DFT results

When AlIn₃P₂As₂ (Fmm2) is calculated with PET-OMAD-S+D3(BJ) (machine-learned potential), the In₂PAs–Al₂PAs mixing energy (P4̄m2 endmembers as reference) is 1.342 meV/atom.